Compound	Space group	System	Functional	Calculated minimum direct energy gap [eV]
Tl2ICl	Amm2	-1% biaxial strain in the (001) plane	HSE06	2.345
vanadium pentafluoride	Cc, no. 9	under 2 GPa pressure	r²SCAN+D3(BJ)	3.769